r2SCAN run on SrMnRuP2 [P4/mmm] finished: calculated band gap = 0.0 eV
HSE06 run on LiHS·H₂O [Cmc2₁, orthorhombic] finished: calculated band gap = 5.2 eV
DD-r2SCANH with spin-orbit coupling run on RbAlSe₂O₈ [P1̄, triclinic] finished: calculated band gap = 8.4 eV
r2SCAN run on KNaPd [Pnma] finished: calculated band gap = 0.5 eV